First-principles data

formula, space group, case, theory, "E_g (G0W0+SOC, starting from r2SCAN+U) [eV]", spin splitting of the conduction band edge (G0W0 on r2SCAN+U with SOC) [eV]
VTiO4, I41md, start: r²SCAN+U, G0W0 from r2SCAN+U with spin-orbit coupling, 1.20, 0.54